Simulation summary

With r2SCAN, we obtain for La4Ni6Au2SiGe7 [I-42m] ((001) in-plane biaxial strain of +1%) a volume of 18.0 Å³ per atom.

Calculations on Pb3HgSSe3 [Pm] with HSE06 yield a computed smallest direct gap of 1.811 eV and a median energy of the optical transitions of 4.242 eV.

Calculations on CsY2TlTe4 [P-6m2] ((0001) in-plane biaxial strain of +2.4%) with AM05 yield a computed band gap of 1.14 eV.

Calculations on TaNbPdTe6 [Cm] with r2SCAN (remark: doubtful: it includes the strain energy of another functional's geometry) yield a formation energy of -0.43 eV per atom.

With r2SCAN, we obtain for FeCo3Zn4 [P4/mmm] a net magnetic moment of 0.83 μB per atom.

With LDA, we obtain for BaLi4As2 [R-3m] (in the unit cell of BaLi4Sb2) a hole mass (harmonic mean over directions) of 0.285 m_e.

Calculations on PdAuCu3 [C2/c] with HSE06 (remark: doubtful: it includes the strain energy of another functional's geometry) yield a formation energy of -0.15 eV per atom.

With MACE-MPA-0 (machine-learned potential), we obtain for Li2NiBr5 [Cm] a bulk modulus of 11 GPa.

Calculations on ordered Mg0.5Zn0.5O [Cm] ((001) plane strained biaxially by +1.6%, remaining dimensions unchanged) with PBEsol yield an energy relative to the unstrained cell of 5.010 meV/atom and a mean in-plane stress, positive in tension of 4.415 GPa.

Calculations on UPd2Al3 [P6/mmm] with HISS (remark: not the ground state) yield a net magnetic moment of 0.46 μB per atom.

Calculations on MgTlO6Cl [P312] with RPA@r2SCAN yield a formation energy of -0.33 eV per atom.

With PET-OMat-S (machine-learned potential), we obtain for Ti3MoCo4 [R-3m] (remark: without LO-TO splitting) a highest zone-center phonon frequency of 260 cm⁻¹.